With LDA, we obtain for the (001) facet of silver copper antimonide (AgCuSb) in P4/nmm (12.6 Å film) (remark: doubtful) a DOS within ~0.2 eV of E$_F$ of 0.457 states/eV per atom.

With MACE-MPA-0 (machine-learned potential), we obtain for As substituting for P (6-fold site) in KZn4P3 in R-3m (1 in 12) a substitution energy of 0.05 eV.

Calculations on HgSnS in P3m1 with HSE06 yield a calculated band gap of 0.39 eV.

With r²SCAN, we obtain for Nb6Fe2CuNi in Fmm2 a density of 8.336 g/cc, a mean nearest-neighbour distance of 2.446 Å, a lattice parameter along the a axis of 8.538 Å, a b-axis length of 14.14 Å, a lattice constant c of 5.225 Å and an average nearest-neighbor distance for copper atoms of 2.228 Å.

With HISS, we obtain for a lithium-on-silver substitution (LiAg) (site 2 of 4) in intermetallic Ag$_5$Al$_3$ in I4mm (5% Li) a DOS within ~0.4 eV of E$_F$ of 0.174 states/eV per atom.

With PBEsol, we obtain for the (001) surface of LaBi2Sb2 in Cmcm (4.7 Å film) a surface formation energy of 0.58 J/m².

Calculations on Si$_3$CGe$_2$ in P3m1 with r²SCAN yield a calculated band gap of 0.00 eV.

Calculations on Si substituting for Sn in ScPdCuSn in F-43m (1 in 8) with OFR2 (remark: doubtful: it includes the strain energy of another functional's geometry) yield a substitution energy of 0.16 eV.

Calculations on intermetallic Ti$_2$Pt$_2$In in P4/mbm with PET-MAD-S 1.6 (machine-learned potential) yield a heat of formation of -0.86 eV/atom.

With HSE06, we obtain for the (100) facet of intermetallic HfTaNb in I4mm (8.4 Å film) a work function φ of 3.31 eV.

Calculations on a neutral palladium vacancy (VPd) (next to 2 Ni and 10 Pd) in intermetallic Pd$_7$Ni in Fm$\bar{3}$m (32-atom cell, Ni-rich) with r²SCAN (remark: doubtful: the cells may be in different spin or electronic states, so their differences needn't come from the stated change) yield a defect formation energy of 0.93 eV.

Calculations on C substituting for O (site 8 of 8) in SiO2 in C2/m (1 in 24) with MACE-MPA-0 (machine-learned potential) yield a substitution energy of 7.87 eV.